Computed values

## (001)-oriented F6 Fe1 Y1 surface in Fm3̄m, No. 225, thickness t = 4.1 Å
HSE06 results
CBM depth below vacuum: 4.22 eV

## (001)-oriented In2 O5 Sn1 surface in Cmcm, No. 63, thickness t = 15.7 Å
SG4 results
CBM depth below vacuum: 4.89 eV

## (112̄0)-oriented C1 Si8 Sn1 surface in R3m, No. 160, thickness t = 5.6 Å
HISS results
remark: doubtful
CBM depth below vacuum: 4.45 eV

## (010)-oriented Ga1 O2 Tl1 surface in Ima2, No. 46, thickness t = 8.0 Å
PBEsol results
CBM depth below vacuum: 2.82 eV

## (112̄0)-oriented Ac1 Mg1 O6 Re1 surface in P312, No. 149, thickness t = 5.2 Å
TASK results
CBM depth below vacuum: 4.15 eV

## (100)-oriented Ag1 I4 Li2 Na1 surface in I4̄2m, No. 121, thickness t = 16.5 Å
PBEsol results
CBM depth below vacuum: 3.48 eV

## (110)-oriented Cd2 O1 S1 surface in I4̄2d, No. 122, thickness t = 3.9 Å
PBEsol results
remark: doubtful: this method may have relaxed the cell to another structure than the given one
CBM depth below vacuum: 4.18 eV

## (101)-oriented Au1 Ga1 Se2 surface in P4₂/m, No. 84, thickness t = 13.2 Å
HSEsol results
CBM depth below vacuum: 3.55 eV

## Ga2Al3As3Sb2 in Imm2, (100) surface, 8.3 Å film
HLE17 results
CBM depth below vacuum: 4.79 eV

## (100)-oriented Pb3 Se2 Sn2 Te3 surface in C2/m, No. 12, thickness t = 6.4 Å
HSE06 results
CBM depth below vacuum: 4.16 eV

## Hf3 S4 Se6 Ti2 in Cm, No. 8, 2D form, thickness 1 layer
HSE06+D3(BJ) results
CBM depth below vacuum: 5.15 eV

## (100)-oriented Al1 Ga2 N2 P1 surface in Imm2, No. 44, thickness t = 10.2 Å
HSE06 results
CBM depth below vacuum: 3.37 eV

## lithium oxide (Li₂O) in P4₂/mnm, No. 136, (100)-oriented surface, thickness t = 10.7 Å
PBEsol results
CBM depth below vacuum: 1.06 eV

## (110)-oriented La3 N1 O1 S2 surface in C2/m, No. 12, thickness t = 7.8 Å
r²SCAN+D3(BJ) results
CBM depth below vacuum: 1.53 eV

## (101)-oriented Mg1 N2 Zr1 surface in I4₁/amd, No. 141, thickness t = 12.0 Å
TM results
CBM depth below vacuum: 2.95 eV

## (110)-oriented Ga2 O7 Si2 surface in C2/m, No. 12, thickness t = 9.7 Å
HSE06 results
CBM depth below vacuum: 4.08 eV